Computed values

Crystal	Symmetry	System	Functional	Remark	Result	expt.
Au4In7Bi	P-43m	Sn substituting for Bi, 1 in 4	r2SCAN	doubtful	electronic density of states near the Fermi level (within about 0.4 eV) 0.305 states/eV per atom	-
ordered Zr₀.₅Ti₀.₅O₂	I4₁md, No. 109	neutral Va_Zr defect, 36-atom cell, from the pure elements	HSE06	doubtful: it includes the strain energy of another functional's geometry	ΔE_f 18.41 eV	-
Nb₂MoCN₂	P3m1, No. 156	Hf_Nb defect (next to 3 C and 3 N), 1 in 8	r2SCAN	-	electronic density of states near the Fermi level (within about 0.4 eV) 0.247 states/eV per atom	-
vacancy-ordered double perovskite K2TiCl6	Fm-3m	(111) surface, 5.6 Å film	HSE06	-	surface energy γ 0.05 J m⁻²	-
Ca2AsI	R-3m	(11-20) surface, 8.7 Å film	HISS+SOC	-	VBM depth below vacuum 4.37 eV	-
Ag2In2Sn	P4/mbm	(101) surface, 6.1 Å film	PBEsol	doubtful	electronic density of states near the Fermi level (within about 0.2 eV) 0.387 states/eV per atom	-
scandium zirconium nitride ScZr₂N₃	P3̄m1, No. 164	(101̄0) surface, 11.1 Å film	optB86b-vdW	-	work function φ 4.14 eV	-
Ag₃BrI₂	Cm, No. 8	neutral Oᵢ defect, 30-atom cell, from the pure elements	HSE06	doubtful: it includes the strain energy of another functional's geometry	ΔE_f 1.39 eV	-
CdSnAsP	I2₁2₁2₁, No. 24	-	r2SCAN+rVV10	-	formation enthalpy -0.14 eV per atom	-
Sc-Ru-Pd compound Sc₅RuPd₄	P4/mmm, No. 123	(110) surface, 9.1 Å film	PET-OMat-S (machine-learned potential)	-	surface energy γ 1.26 J m⁻²	-
Pd2Cu5	C2/m	-	EAM (force field)	-	Hill shear modulus 30.31 GPa; modulus of elasticity (Hill average) 84.25 GPa; highest zone-center phonon frequency of the computed cell 230.6 1/cm; Hill-averaged Poisson ratio 0.390; polycrystalline P-wave velocity 4.131 km s⁻¹; v_t (polycrystal) 1.756 km s⁻¹	-
iron silicide Fe₁₀Si	-	(100)-oriented film, about 10 Å thick, with Ni for the outermost Fe	PBEsol	-	total magnetic moment per atom 1.98 μB/atom	-
Ir-Ni-Cu compound IrNi₆Cu	Fmmm, No. 69	-	r2SCAN	-	unit-cell parameter a 5.036 Å; unit-cell edge length b 7.100 Å; c 10.05 Å; theoretical density 11.24 g cm⁻³; mean NN distance 2.466 Å; mean nearest-neighbour (NN) distance of copper for a coordination number of 12 2.527 Å	-
Sr-Ca-Ag compound SrCaAg	C2/m, No. 12	(001) surface, 21.7 Å film	r2SCAN+SOC	-	electronic density of states near the Fermi level (within about 0.2 eV) 0.780 states/eV per atom	-
cadmium arsenide CdAs₂	I4₁22, No. 98	Fe_As defect, 1 in 16	HSE06	-	calculated largest E_g near the Fermi energy 0.920 eV; calculated highest occupied to lowest unoccupied eigenvalue gap 0.920 eV; M_tot per cell 3 μ_B; largest on-site spin moment 3.073 μ_B	undoped CdAs2 (I4122): band gap = 1.0 eV (298 K)
lanthanum palladium gold germanide LaPdAuGe₂	-	(100)-oriented film, about 9 Å thick (on the ordered crystal's own axes), with Ag for the outermost Au	r2SCAN	-	work function φ 4.10 eV	-